Simulation summary

At the GGA-PBE level, nickel diarsenide (NiAs2) (space group Pa-3) (at the lattice parameters of PtAs2) shows a mean distance to the nearest neighbour of 2.520 Å and a mean distance from the Ni site to its 6 nearest neighbours of 2.520 Å.

According to GGA-PBEsol, a 2D sheet of Ta2SnS6 has a mean distance to the nearest neighbour of 2.494 Å, a height between the outermost atoms of 3.790 Å, a lattice constant a of 3.207 Å, a lattice constant b of 19.91 Å and a mean distance from the Sn site to its 4 nearest neighbours of 2.711 Å.

According to GGA-PBEsol, a sheet of V2S3Se has a mean distance to the nearest neighbour of 2.342 Å, a height between the outermost atoms of 3.094 Å, a lattice constant a of 3.156 Å, a lattice constant b of 5.469 Å and a mean distance from the V site to its 6 nearest neighbours of 2.360 Å.

According to PBE+D3(BJ), ZrTi2S4Se2 (space group P3m1) (at the lattice parameters of ZrSn2S4Se2) has a mean distance to the nearest neighbour of 2.539 Å and a mean distance from the Ti site to its 6 nearest neighbours of 2.521 Å.

According to GGA-PBEsol, PdAuSn4Sb4 (space group C222) (uniaxially strained by +2.4% along [010], zero transverse strain) has a mean distance to the nearest neighbour of 2.828 Å, a shortest distance from Au to its first shell of neighbours of 2.901 Å and a longest distance from Au to its first shell of neighbours of 2.931 Å.

According to GGA-PBEsol, IrCo2Al (space group Immm) (uniaxially strained by -1.5% along [100], zero transverse strain) has a mean distance to the nearest neighbour of 2.454 Å, a shortest distance from Al to its first shell of neighbours of 2.446 Å and a longest distance from Al to its first shell of neighbours of 2.478 Å.

According to r2SCAN meta-GGA, Pt3IrSi4 (space group Cm) (uniaxially strained by -1.5% along [001], zero transverse strain) has a mean distance to the nearest neighbour of 2.402 Å, a shortest distance from Pt to its first shell of neighbours of 2.403 Å and a longest distance from Pt to its first shell of neighbours of 2.923 Å.

At the DFT-LDA level, MoPt5 (space group Cm) (+3% biaxial (001) strain at constant perpendicular cell length) shows a mean distance to the nearest neighbour of 2.719 Å, a shortest distance from Mo to its first shell of neighbours of 2.697 Å and a longest distance from Mo to its first shell of neighbours of 2.964 Å.